DFT results

## Ni$_{3}$N (space group P6$_{3}$22), neutral Ni vacancy defect (VNi), 24-atom cell
LDA results
DOS near E$_{F}$ (about ±0.4 eV): 0.722 states/eV per atom

## Cs$_{2}$NF, film, in (100) orientation,, about 7 Å thick (on the ordered crystal's own axes), with K for the outermost Cs
r²SCAN results
DOS near E$_{F}$ (about ±0.2 eV): 0.808 states/eV per atom

## Mn$_{2}$NiAu (110) surface (space group P4/mmm), 6.3 Å film
GGA-PBE results
surface energy σ: 1.31 J/m²

## wurtzite GaAs, Pb substitutional on Ga (PbGa), 1 in 24
r²SCAN+rVV10 results
calculated widest band gap in the vicinity of the Fermi level: 0.549 eV
calculated HOMO-LUMO gap: 0.000 eV
lab value: undoped GaAs (zincblende, F-43m): band gap = 1.4 eV

## HfTiN2 (space group Pmmn), neutral Hf vacancy, 32-atom cell
r²SCAN results
DOS near E$_{F}$ (about ±0.4 eV): 0.357 states/eV per atom

## Hf2CSi (space group Pmn21), (100) surface, 6.4 Å film
GGA-PBEsol results
surface energy σ: 2.32 J/m²

## laurionite-type HPbOBr (100) surface, 10.9 Å film
r²SCAN results
slab thickness d between the centres of the outermost atoms: 9.954 Å
shortest nearest-neighbor distance: 0.968 Å

## ordered In$_{0.5}$Ga$_{0.5}$As (space group P3m1)
GGA-PBEsol results
unit-cell parameter a: 4.140 Å
lattice parameter c: 13.70 Å

## diamond cubic Si (space group Fd-3m), neutral Si interstitial, 32-atom cell, from the pure elements
SevenNet-0 (machine-learned potential) results
formation enthalpy: 2.66 eV

## FeB-type TiSi (space group Pnma), (001) surface, 9.9 Å film
LDA results
DOS near E$_{F}$ (about ±0.2 eV): 0.831 states/eV per atom

## hcp Re (space group P63/mmc), neutral Re vacancy, 36-atom cell
TPSS results
DOS near E$_{F}$ (about ±0.4 eV): 0.916 states/eV per atom

## Mg2AgAu (space group P4/mmm)
SevenNet-l3i5 (machine-learned potential) results
bulk modulus B: 71 GPa